Computed values

With DFT-r2SCAN, we obtain for Pt3Fe5 (Cmmm) a Fe 3d projected DOS at the Fermi level (states/eV per Fe atom) of 0.58 and a Pt 5d projected DOS at the Fermi level (states/eV per Pt atom) of 0.22.